Within DFT-r2SCAN, In-site Ge in cubic CaYAgIn (F$\bar{4}$3m, cubic) (substitution level 1/8) is found to have a DOS within ~0.4 eV of E$_{F}$ of 0.456 states/eV per atom.

Within DFT-PBEsol, Cu-site Cd (site 2 of 2) in trigonal Co$_{7}$Ag$_{5}$Cu$_{2}$ (P3m1, trigonal) (Cd doping level: 25%) is found to have a DOS within ~0.4 eV of E$_{F}$ of 0.772 states/eV per atom, a spin polarization around the Fermi energy of -57.00 %, a total spin magnetic moment of the cell of 23.34 μ_B and a largest on-site spin moment of 1.750 μ_B.

In-site Zn in trigonal TiVInC (P$\bar{3}$m1, trigonal) (substitution level 1/8) was studied in DFT-PBEsol, where its DOS within ~0.4 eV of E$_{F}$ equals 0.501 states/eV per atom.

Within DFT-r2SCAN, a neutral N vacancy (site 2 of 4) in tetragonal Ti$_{3}$V$_{2}$CN$_{4}$ (I4mm, tetragonal) (supercell size: 50 atoms) is found to have a mean radial displacement of the defect's first coordination shell (positive outward) of 0.064 Å and a displacement d$_{max}$ of the most displaced host atom of 0.208 Å.

Within DFT-HSE06, Zn-site Cd in monoclinic Ag$_{2}$ZnSiO$_{4}$ (Pc, monoclinic) (substitution level 1/4) is found to have a length of lattice vector a of 5.516 Å, a b lattice parameter of 5.606 Å, a lattice parameter c of 8.850 Å, a mean distance between the dopant and its 4 nearest neighbours of 2.154 Å and a volume change per atom of 2.214 %.

Within HSE06+D3(BJ), monoclinic PdBr$_{3}$ (C2/m, monoclinic) is found to have a computed energy gap of 0.00 eV.

Within BLYP, cubic Nb$_{8}$Mn$_{3}$Fe$_{5}$ (Pm$\bar{3}$m, cubic) is found to have a DOS within ~0.4 eV of E$_{F}$ of 0.881 states/eV per atom, a spin polarization around the Fermi energy of 41.88 % and a largest on-site spin moment of 1.266 μ_B.

Within PBEsol+D3(BJ), a neutral Br vacancy in trigonal Ca$_{2}$H$_{3}$Br (P$\bar{3}$m1, trigonal) (54-atom cell, chemical potentials of the pure elements) (remark: doubtful: it includes the strain energy of another functional's geometry) is found to have an E$_{form}$ of 4.69 eV.

A two-dimensional (2D) nanosheet of trigonal Ga$_{2}$TeS (P$\bar{3}$m1, trigonal) (2 monolayers) was studied in r²SCAN+D3(BJ), where its cleavage energy equals 0.26 J m-2.

Ga substituting for Cd (next to 1 S and 3 Te) in Cd3Zn5S2Te6 (Cm) (1 in 6) was studied in DFT-HSE06 (remark: doubtful: it includes the strain energy of another functional's geometry), where its substitution energy equals 1.14 eV.

Sc-site Hf in cubic CaMgScIn (F$\bar{4}$3m, cubic) (substitution level 1/8) was studied in DFT-r2SCAN, where its DOS within ~0.4 eV of E$_{F}$ equals 0.629 states/eV per atom.

A two-dimensional (2D) nanosheet of W$_{2}$Mo$_{3}$Se$_{10}$ was studied in LAK, where its ionisation energy equals 5.41 eV.

Sc substituting for Ga in Ga2Se2Te (I41md) (1 in 12) was studied in AK13, where its computed maximum gap around the Fermi energy equals 2.364 eV and its computed gap between the highest occupied and lowest unoccupied levels equals 2.364 eV.

rhombohedral Mg$_{3}$ZrCu$_{4}$ (R$\bar{3}$m, rhombohedral) was studied in rev-vdW-DF2, where its DOS within ~0.4 eV of E$_{F}$ equals 0.433 states/eV per atom.

orthorhombic Hf$_{2}$Ta$_{2}$C$_{3}$N (Pmmm, orthorhombic) was studied in DFT-HSE06, where its DOS within ~0.4 eV of E$_{F}$ equals 0.184 states/eV per atom.

Within rev-vdW-DF2, orthorhombic SnGe$_{3}$Te$_{4}$ (Cmc2$_{1}$, orthorhombic) is found to have a Ge–neighbour distance averaged over the 3 closest atoms of 2.811 Å.